DFT results

r2SCAN meta-GGA run on alpha-germanium, phosphorus interstitial (P_{i}), net charge -1 e (remark: rough, as its electronic state depends on the k-points; rough, as an atom is too loosely held to be harmonic; sensitive to a small gap between the defect's levels) finished: on-site force constant of P (softest direction) = 1.4 eV/Å², on-site force constant of P (intermediate direction) = 9.9 eV/Å², on-site force constant of P (stiffest direction) = 21.1 eV/Å²